[SevenNet-l3i5 (machine-learned potential)] zircon (ZrSiO₄), (110) surface plane, 9.4 Å film: surface energy = 1.1 J/m2